Calculated properties

r2SCAN gives SnGe7 (space group Pmm2) (remark: doubtful) a density of states within about 0.2 eV of the Fermi level of 0.012 states/eV per atom.
SCAN predicts that Sn4Cu (space group Ccce) has a density of states within about 0.2 eV of the Fermi level of 0.432 states/eV per atom.
r2SCAN predicts that ZrNb3CN3 (space group Pm) (-2.4% biaxial strain in the (001) plane) has a density of states within about 0.2 eV of the Fermi level of 0.324 states/eV per atom.
r2SCAN predicts that RuW (space group P4/mmm) has a density of states within about 0.2 eV of the Fermi level of 0.932 states/eV per atom and a mean Fermi velocity of 6.266 10⁵ m/s.